[ωB97M-V//ωB97X-D3(BJ)] gaseous CoMe(CO)3, name: tricarbonyl(methyl)cobalt (remark: not checked against measurements): anion vertical detachment energy = 2.12 eV
[PBE0-D3(BJ)//ωB97X-D3(BJ)] gaseous SiHMeCl2, name: dichloro(methyl)silane (remark: not checked against measurements; the ion is at best metastable): anion vertical detachment energy = 2.37 eV
[B2GP-PLYP-D3(BJ)//ωB97X-D3(BJ)] gaseous RhS2, name: rhodium disulfide (remark: not checked against measurements; a ground state's spin is unsure; lacks the spin-orbit correction): anion vertical detachment energy = 3.41 eV
[B2GP-PLYP-D3(BJ)//ωB97X-D3(BJ)] gaseous RhH2F, name: fluorodihydridorhodium (remark: not checked against measurements): anion vertical detachment energy = 2.91 eV
[ωB97M-V//ωB97X-D3(BJ)] gaseous RuS3, name: ruthenium trisulfide (remark: not checked against measurements; unsure, as CCSD(T) disagrees; the double hybrid and the other functionals disagree): anion vertical detachment energy = 3.19 eV
[ωB97M-V//ωB97X-D3(BJ)] gaseous ReO2(OMe), name: methoxodioxorhenium (remark: not checked against measurements; spin-contaminated): anion vertical detachment energy = 2.37 eV
[B2GP-PLYP-D3(BJ)//ωB97X-D3(BJ)] gaseous Co(allyl)(CO)3, name: (allyl)tricarbonylcobalt (remark: not checked against measurements; spin-contaminated): anion vertical detachment energy (the anion is rearranged) = 1.85 eV
[CCSD(T)//ωB97X-D3(BJ)] gaseous Si2H5Cl, name: chlorodisilane (remark: not checked against measurements): anion vertical detachment energy = 1.66 eV